DFT results

Cu3MgBa2As4 [P-4m2, no. 115], neutral arsenic on the copper site (4-fold site), vs. pure elements, 30 atoms/cell by PET-OMAD-S (machine-learned potential) -> E_f 1.32 eV
PtLaMgGe2 [I-4m2, no. 119], neutral lanthanum on the magnesium site, vs. pure elements, 25 atoms/cell by AM05 (remark: doubtful: it includes the strain energy of another functional's geometry) -> E_f 1.08 eV
Hf5ZrC3N3 [P3m1], neutral H interstitial, 36-atom cell, from the pure elements by MACE-MPA-0 (machine-learned potential) -> E_f 0.96 eV
NiPt5Fe6 [Immm, no. 71], neutral vacancy on the iron sublattice (next to 4 Fe, 2 Ni and 6 Pt), vs. pure elements, 36 atoms/cell by PBEsol -> E_f 1.85 eV
AuAgCuIn3 [C2/m], neutral Au-on-Ag antisite, 36-atom cell, from the pure elements by r²SCAN -> E_f -0.36 eV
Al9Mg5 [R-3m, no. 166], neutral magnesium interstitial, in the magnesium-rich limit, using a cell of 56 atoms by LDA (remark: doubtful: it includes the strain energy of another functional's geometry) -> E_f 0.55 eV
CoRuY2Si2 [P-4m2, no. 115], neutral vacancy on the yttrium sublattice, vs. pure elements, 24 atoms/cell by r²SCAN -> E_f 3.40 eV
Ni2B [Pnma], neutral Ni vacancy (15-fold site), 24-atom cell, Ni-rich by LDA (remark: doubtful: it includes the strain energy of another functional's geometry) -> E_f 2.03 eV
ordered MoS1.5Te0.5 [P2/m, no. 10], neutral sulfur interstitial, vs. pure elements, 24 atoms/cell by rVV10 (remark: doubtful: the cell, or its vacuum, may be too small for this result) -> E_f 1.13 eV
IrRu [Cm, no. 8], neutral vacancy on the iridium sublattice (site 4 of 5), in the iridium-rich limit, using a cell of 30 atoms by r²SCAN -> E_f 2.41 eV
Mg2CdHgTe4 [I-4], neutral Mg vacancy (site 2 of 2), 32-atom cell, from the pure elements by HSE06 (remark: doubtful: it includes the strain energy of another functional's geometry) -> E_f 4.46 eV
ordered InP0.5Sb0.5 [Ima2, no. 46], neutral vacancy on the antimony sublattice (site 2 of 2), vs. pure elements, 32 atoms/cell by PET-MAD-S 1.6 (machine-learned potential) -> E_f 1.91 eV
GaIr2Ca3 [R-3c, no. 167], neutral vacancy on the iridium sublattice, vs. pure elements, 24 atoms/cell by PET-OMAD-S (machine-learned potential) -> E_f 1.14 eV
Pt3MgO8 [R-3m, no. 166], neutral copper interstitial, vs. pure elements, 48 atoms/cell by SevenNet-l3i5+D3(BJ) (machine-learned potential) -> E_f -1.17 eV
AlIn5As4Sb2 [P1, no. 1], neutral copper interstitial, vs. pure elements, 24 atoms/cell by mBEEF (remark: doubtful: it includes the strain energy of another functional's geometry) -> E_f 1.35 eV
MnFeAl2 [I-4m2], neutral Al vacancy (site 1 of 2), 36-atom cell, from the pure elements by PBEsol -> E_f 2.53 eV